Computed values

rev-vdW-DF2 predicts that the WCl₅* → WCl₄* + Cl* step on Si-terminated t-WSi₂(112) at a CH₃ precoverage of 4.8 nm⁻² (1.24 nm² cell) (remark: the surface itself rearranges; the layer rearranges into a higher form than its reference, and a lower one may exist; getting through the layer probably has a higher barrier) has a r(W···Cl) of the scissile bond in the transition structure of 3.26 Å, a modulus of the imaginary harmonic frequency of the transition structure on a rigid slab of 76 cm^-1, a net charge on the adsorbate at the saddle point (Bader partitioning) of -1.00 e and a ZPE correction to the forward barrier of -0.01 eV.